First-principles data

Within LC-ωPBE-D3(BJ)/SMD//B3LYP-D4, the cleavage of the Si(OH)-Si bond beneath the dimer of the H-capped Si9 cage model of Si(100) by HF2⁻ in water (1 M etchant, 3 more waters treated explicitly, associative channel) (remark: this method missed its lab check) is found to have a complexation free energy at 25 °C (reactant complex minus separated reactants) of 26.1 kJ/mol, a free energy of TS1 with respect to the isolated reactants at 25 °C (Si–F formation with 2 H transfers) of 57.3 kJ/mol, a Gibbs free energy of the first intermediate (adduct) relative to the separated reactants at 25 °C of 44.0 kJ/mol, a Gibbs energy change from the separated reactants to transition state 2 (Si–Si bond scission) at 25 °C of 81.5 kJ/mol, a G(INT2) − G(separated reactants) at 25 °C (bond broken, new group on the center) of 74.8 kJ/mol and a G_rel of the 3rd TS (3 H transfers, T = 25 °C, separated reactants as reference) of 75.5 kJ/mol.

Within transition-state theory on RPBE//r²SCAN+rVV10, the reaction Si2H6(g) → SiH3* + SiH3* (dissociative adsorption) at the two atoms of one dimer (bare Si and bare Si) on Si(001) 2×1 surface, H-terminated away from the reaction site, with one P atom in the nearest top-layer site of the same kind not bonded to the reaction site (P with no H attached, in-plane cell area 2.36 nm2) (remark: r2SCAN+rVV10 missed its lab check on barriers) is found to have a log10 of the number of barrier crossings per second per free site from the gas at 1 Torr, 400 °C of -2.9, a log10 of the number of barrier crossings per second per free site from the gas at 1 Torr, 600 °C of -1.7, a log10 of the number of barrier crossings per second per free site from the gas at 1 Torr, 800 °C of -0.9 and a log10 of the number of barrier crossings per second per free site from the gas at 1 Torr, 1000 °C of -0.3.